Calculated properties

compound & symmetry & method & result \\
\hline
CsV5Se8 & C2/m & r2SCAN meta-GGA & ⟨V_Bader⟩(Cs) 33.0 Å^3; ⟨V_Bader⟩(V) 10.7 Å^3; ⟨V_Bader⟩(Se) 28.0 Å^3 \\
ordered Na₁.₅Li₀.₅UTe₃ & C2/m, monoclinic & r2SCAN+rVV10 & principal component of the electric field gradient at the lithium site 0.007 ×10²¹ V/m²; quadrupole asymmetry parameter for lithium 0.46; size of the Li NMR quadrupolar coupling CQ 0.0072 MHz; frequency of the uppermost Li NQR line 0.0037 MHz \\
Ti3PdC & Imma & r2SCAN meta-GGA & N(EF) 0.41 per eV per atom \\
Y2MnPt9 & P4/mmm & r2SCAN meta-GGA & (ρλ)_max (worst transport axis) 17.4 ×10⁻¹⁶ Ω m²; current spin polarization -5 % \\
TlV₂Cl₈ & C2/m, monoclinic & r2SCAN+U+rVV10 & shear modulus 4.8 GPa; Young's modulus E 12.8 GPa; Poisson ratio 0.34; D_calc 3.05 g/cm3; bulk modulus 13.2 GPa; universal anisotropy factor AU 3.8 \\
Ag₃ReI₂Br₆ & C2/m, monoclinic & r2SCAN+rVV10 & saturation magnetisation μ_0M_s 0.068 T; DOS spin polarization at EF 97 % \\
Ga₁₀Si₂O₁₉ & Cmc2₁, orthorhombic & r2SCAN shifted to the HSE06 gap & direct absorption onset at α = 1 μm⁻¹ 4.68 eV; calculated blueshift of the absorption onset from the bandgap 0.53 eV; direct absorption onset at α = 10 μm⁻¹ 5.94 eV; direct absorption coefficient at 589 nm 0.00 per μm; ideal solar conversion efficiency of a 0.5 micron thick PV cell without phonon-assisted absorption 0.0 % \\
Sr₂Ir₃AgGe₄ & P-4m2, tetragonal & r2SCAN meta-GGA & (ρλ)_max (worst transport axis) 32.3 ×10⁻¹⁶ Ω m² \\